First-principles data

Q: What does r2SCAN+SOC give for neutral V_Sn in orthorhombic SnLa5Ge2 (Fmmm, orthorhombic) (32-site supercell)?
A: The density of electronic states g(E) within roughly 0.4 eV on either side of the Fermi level is 1.075 states/eV per atom.

Q: What does B3PW91 give for Mg2CdZn5O8 (P3m1)?
A: The computed largest spacing between adjacent energy levels near the Fermi level is 2.098 eV and the computed electronic gap between occupied and empty levels is 2.098 eV.

Q: What does LDA give for hexagonal ZrBe2 (P6/mmm, hexagonal)?
A: The density of electronic states g(E) within roughly 0.2 eV on either side of the Fermi level is 0.667 states/eV per atom and the average Fermi velocity is 3.925 10⁵ m/s.

Task: estimate the PBEsol result for orthorhombic BeGeP2 (Fdd2, orthorhombic).
Answer: strong-absorption onset (α = 10 μm⁻¹) 2.510 eV, 589 nm reflectivity 36.43 %, optical constant n at 589 nm 4.041, Im(ñ) at 589 nm 0.122, optical constant n at 193 nm 1.444 and Im(ñ) at 193 nm 2.976

Q: What does r2SCAN give for Pb_Pt in A15 PtV3 (Pm-3n, cubic) (1 in every 8 substituted)?
A: The density of electronic states g(E) within roughly 0.4 eV on either side of the Fermi level is 1.094 states/eV per atom.

Task: estimate the r2SCAN result for Zn_Ag in orthorhombic Ag2K3F7 (Ccce, orthorhombic) (1 in every 4 substituted).
Answer: energy of substitution -3.80 eV

Q: What does SOGGA give for W_Ca in hexagonal In2Pd4YCa (P-6m2, hexagonal) (1 in every 4 substituted) (remark: doubtful: it includes the strain energy of another functional's geometry)?
A: The energy of substitution is 3.47 eV.

Task: estimate the rev-vdW-DF2 result for the (100) surface plane of tetragonal SnIn2Rh2 (P4/mbm, tetragonal) (10.6 Å thick layer) (remark: doubtful: it includes the strain energy of another functional's geometry).
Answer: E_surf 1.18 J/m^2

Q: What does HSE06 give for the (010) surface of Rb2Se5 (C2/m) (8.5 Å film)?
A: The ionization energy is 4.57 eV.

Task: estimate the HSE06 result for the (100) surface plane of tetragonal In4RhIr3 (I4/mmm, tetragonal) (11.4 Å thick layer).
Answer: density of electronic states g(E) within roughly 0.2 eV on either side of the Fermi level 0.280 states/eV per atom

Q: What does r2SCAN give for the (10-10) surface plane of trigonal In2La3Ge (P-3m1, trigonal) (4.7 Å thick layer)?
A: The work function φ is 3.21 eV.

Q: What does r2SCAN give for P_O (site 1 of 11) in Magnéli phase Ti6O11 (1 in every 22 substituted)?
A: The cell length a is 5.590 Å, the unit-cell edge length b is 7.300 Å, the cell parameter along the c axis is 9.738 Å, the mean distance between the dopant and its 4 nearest neighbours is 2.344 Å and the per-atom volume change ΔV/V_0 is 3.197 %.

Q: What does PBEsol give for Ca2MnGe2 (C2/m)?
A: The cell length a is 10.96 Å, the unit-cell edge length b is 4.315 Å and the cell parameter along the c axis is 10.36 Å.

Task: estimate the r2SCAN result for monoclinic AlTi8S9 (Cc, monoclinic) (pair in the middle configuration) (remark: doubtful: the cell, or its vacuum, may be too small for this result).
Answer: E(pair) − E(isolated defects) 0.083 eV

Q: What does vdW-DF-C09 give for the (010) surface plane of monoclinic GaNi2La2 (C2/c, monoclinic) (8.2 Å thick layer) (remark: doubtful: it includes the strain energy of another functional's geometry)?
A: The E_surf is 1.59 J/m^2.

Q: What does r2SCAN give for P_Te in rhombohedral LaBaTe2 (R-3m, rhombohedral) (1 in every 14 substituted)?
A: The cell length a is 4.714 Å, the cell parameter along the c axis is 23.63 Å, the mean distance between the dopant and its 6 nearest neighbours is 3.152 Å and the per-atom volume change ΔV/V_0 is -1.178 %.

Task: estimate the LDA result for a sheet of Bi4Sb2Se4Te5 (Cm) (1 layer).
Answer: conduction-band effective mass 0.11 m_0

Q: What does PBEsol give for neutral V_Ga (site 2 of 3) in trigonal Ga3In3P2As4 (P3m1, trigonal) (supercell size: 48 atoms, reference: pure elements) (remark: doubtful)?
A: The ΔE_f is 2.92 eV.

Q: What does HSE06 give for the (100) surface of Sc4AsTe3 (I4/mmm) (11.4 Å film)?
A: The work function φ is 3.23 eV.

Task: estimate the SevenNet-0+D3(BJ) (machine-learned potential) result for Pd substituting for Cu in chalcopyrite CuAlSe2 (I-42d) (1 in 16).
Answer: energy of substitution 0.38 eV

Task: estimate the HSE06 result for neutral V_As (next to 2 Nb and 4 Ta) in orthorhombic ordered Ta0.5Nb0.5As (Imm2, orthorhombic) (36-atom supercell at -2.4% (001) epitaxial strain, {001} in tetragonal indexing).
Answer: computed electronic gap between occupied and empty levels 0.000 eV

Q: What does vdW-DF3-opt1 give for the (10-10) surface plane of hexagonal Cu3LaGe2 (P63/mmc, hexagonal) (10.6 Å thick layer)?
A: The density of electronic states g(E) within roughly 0.2 eV on either side of the Fermi level is 0.554 states/eV per atom.

Task: estimate the vdW-DF-cx result for a (001)-oriented slab of ZrSc2Mg2 (thickness t ≈ 11 Å (ordered-cell indices), Ag substitution at the outermost Mg sites) (remark: doubtful).
Answer: work function φ 3.79 eV

Task: estimate the MS-PBEl result for Ga substituting for Sn (next to 6 S) in ZrSnS2Te2 (P3m1) (1 in 8).
Answer: density of electronic states g(E) within roughly 0.4 eV on either side of the Fermi level 0.311 states/eV per atom